DFT results

At1 Nb1 O2 (Cmcm) by r2SCAN+D3(BJ) -> enthalpy of formation -2.21 eV/atom
As1 Cs2 F5 (I4mm) by r²SCAN -> enthalpy of formation -2.68 eV/atom